Calculated properties

When Cr4PdGaS8 [F-43m] is calculated with PET-OMat-S (machine-learned potential), the lowest ω<sub>opt</sub>(Γ) (< 0 if imaginary) is -69.04 cm⁻¹.
When ordered Sr<sub>0.5</sub>Ca<sub>2.5</sub>Ga<sub>2</sub>As<sub>4</sub> [C2, monoclinic] is calculated with HISS, the conduction-band effective mass is 0.34 m0.
We ran LDA on ordered Si<sub>0.5</sub>Ge<sub>0.5</sub> [P6<sub>3</sub>mc, hexagonal] (biaxial ε<sub>∥</sub> = +1%, (10-10) plane) and found that its calculated energy gap is 0.26 eV. As measured, Si0.5Ge0.5 (alloy, amorphous) has an optical gap of 1.45 eV (film, hydrogenated a-Si,Ge:H, about 50 at.% Ge, glow discharge, Tauc plot).
We ran WC on Ca<sub>2</sub>Cl<sub>3</sub>F [Pmn2<sub>1</sub>, orthorhombic] and found that its calculated energy gap is 4.74 eV.
When HfNV<sub>2</sub> [P4/nmm, tetragonal] is calculated with GGA-PBEsol, the formation enthalpy is -0.95 eV/atom.
When ordered In<sub>0.5</sub>Al<sub>0.5</sub>Sb [Pmm2, orthorhombic] is calculated with r²SCAN, the K<sub>0</sub> is 50 GPa.
We ran r²SCAN on Rb4NbO4 [C2/m] and found that its volume per atom is 23.2 A^3/atom.
When AlMoNi<sub>2</sub> [P4/mmm, tetragonal] (+1.5% [110]/[001] shear strain) is calculated with GGA-PBEsol, the lowest ω<sub>opt</sub>(Γ) (< 0 if imaginary) is 164.2 cm⁻¹.
We ran TM on zirconium monosulfide [P4/nmm, tetragonal] (+1.6% (110) biaxial strain, out-of-plane dimension fixed) and found that its calculated energy gap is 0.00 eV. Experimentally, unstrained ZrS (NaCl type, Fm-3m) has a band gap of 0 eV (a metal, no gap).
When Al<sub>3</sub>Ru<sub>2</sub> [P-3m1, trigonal] is calculated with optB88-vdW (remark: without LO-TO splitting), the top zone-centre optical mode is 352 cm⁻¹.
When Hf<sub>3</sub>Se<sub>5</sub>Te [P3m1, trigonal] is calculated with PET-MAD-S 1.6 (machine-learned potential) (remark: doubtful: it includes the strain energy of another functional's geometry), the formation enthalpy is -1.45 eV/atom.
We ran HISS+SOC on Be3ZnSeTe3 [Pm] and found that its calculated E<sub>g</sub>^dir is 2.320 eV.
When zincblende cadmium sulfide [F-43m, cubic] is calculated with GGA-PBEsol (remark: doubtful), the mean high-frequency relative permittivity is 6.428 and the static refractive index n(0) averaged over directions is 2.535. In the lab, it shows an electronic permittivity of 5.27 (zincblende) and a refractive index of 2.5 (hawleyite, at 589 nm).
We ran LDA (VWN) on stannite-type CuGaS<sub>4</sub>Zn<sub>2</sub> and found that its calculated E<sub>g</sub>^dir is 1.157 eV.
When Ir4Ni [Immm] is calculated with HSE, the volume per atom is 13.4 A^3/atom.
When CdHg<sub>2</sub>SeTe<sub>2</sub> [Imm2, orthorhombic] (at p = 3 GPa) is calculated with Stillinger-Weber (force field), the volume per atom is 29.9 A^3/atom.